First-principles data

DFT-HSE06 predicts that In₃SbS₂ (Fmmm) has a density of states within about 0.4 eV of the Fermi level of 0.265 states/eV per atom.

LAK gives V2Nb2MoWP6 (R3) a density of states within about 0.4 eV of the Fermi level of 0.447 states/eV per atom.

DFT-HSE06 predicts that Zr₂MnB₄ (Immm) has a density of states within about 0.4 eV of the Fermi level of 0.338 states/eV per atom, a spin polarisation near the Fermi level of -0.84 % and a largest spin moment on one atom of 3.980 μB.

DFT-r2SCAN predicts that CuAg₃In₂ (P1) has a density of states within about 0.4 eV of the Fermi level of 0.270 states/eV per atom, a highest zone-centre vibration of the computed cell of 172.8 cm⁻¹ and an energy of mixing from Ag2In and Cu2In in the C2/c structure of 36.10 meV/atom.

DFT-r2SCAN predicts that CuCdZnO₃ (P3̄m1) has a density of states within about 0.4 eV of the Fermi level of 0.358 states/eV per atom, a spin polarisation near the Fermi level of -98.21 % and a largest spin moment on one atom of 0.631 μB.

r²SCAN+SOC predicts that SrAuBi (F4̄3m) has a density of states within about 0.4 eV of the Fermi level of 0.163 states/eV per atom.

DFT (LDA) predicts that NbCo2Ga (I4/mmm) has a density of states within about 0.4 eV of the Fermi level of 0.724 states/eV per atom, a spin polarisation near the Fermi level of -5.29 % and a largest spin moment on one atom of 0.889 μB.

r²SCAN+rVV10 predicts that BaCuCrAs₂ (I4̄m2) has a density of states within about 0.4 eV of the Fermi level of 0.386 states/eV per atom, a spin polarisation near the Fermi level of 94.80 % and a largest spin moment on one atom of 3.215 μB.

r²SCAN+SOC gives CaY₂Ag₂Au (I4mm) a density of states within about 0.4 eV of the Fermi level of 0.610 states/eV per atom.

HISS predicts that HfNi2Ga (Immm) has a density of states within about 0.4 eV of the Fermi level of 0.426 states/eV per atom.

BLYP predicts that Y₆CN₂O₃ (C2/m) has a density of states within about 0.4 eV of the Fermi level of 0.219 states/eV per atom and an energy of mixing from Y2NO and Y2CO in the R-3m structure of -28.75 meV/atom.

mBEEF predicts that GdAg₂Si₂ (I4/mmm) has a density of states within about 0.4 eV of the Fermi level of 0.245 states/eV per atom and a largest spin moment on one atom of 6.895 μB.

DFT-PBEsol gives Pb7Ge4Si (P3m1) a density of states within about 0.4 eV of the Fermi level of 0.403 states/eV per atom.

DFT-r2SCAN gives TaPt₂ (Cmcm) a density of states within about 0.4 eV of the Fermi level of 0.366 states/eV per atom.

HSE06+D3(BJ) predicts that TaSn3S4Se4 (P3m1) has a density of states within about 0.4 eV of the Fermi level of 0.217 states/eV per atom.

vdW-DF-cx predicts that Li₃Lu₃Zn₂Ag (P6̄2m) has a density of states within about 0.4 eV of the Fermi level of 0.840 states/eV per atom.

DFT-PBEsol gives Sc₃ZnC (Pm3̄m) a density of states within about 0.4 eV of the Fermi level of 1.001 states/eV per atom and a highest zone-centre vibration of the computed cell of 520.8 cm⁻¹.

MS2 predicts that TiAl₃Co₄ (Im3̄m) has a density of states within about 0.4 eV of the Fermi level of 0.617 states/eV per atom.

DFT-PBEsol predicts that SnGeMnTe₄ (Cm) has a density of states within about 0.4 eV of the Fermi level of 0.450 states/eV per atom, a spin polarisation near the Fermi level of 15.88 %, a shear modulus (Hill average) of 11.90 GPa, a Young's modulus (Hill average) of 32.31 GPa, a highest zone-centre vibration of the computed cell of 201.4 cm⁻¹ and a largest spin moment on one atom of 3.571 μB.

vdW-DF-C09 gives La₈AgAuAl₂ (I4/mmm) a density of states within about 0.4 eV of the Fermi level of 1.027 states/eV per atom.

DFT (LDA) gives Mg₆HgO₇ (I4/mmm) a density of states within about 0.4 eV of the Fermi level of 0.026 states/eV per atom.

MS-B86bl gives LuCo (P21/m) a density of states within about 0.4 eV of the Fermi level of 1.057 states/eV per atom.

optB88-vdW gives ordered WGe₀.₅Si₁.₅ (P4/mmm) a density of states within about 0.4 eV of the Fermi level of 0.164 states/eV per atom.

vdW-DF3-opt1 predicts that Cd3HgTl4Cl4 (I-42m) has a density of states within about 0.4 eV of the Fermi level of 0.097 states/eV per atom.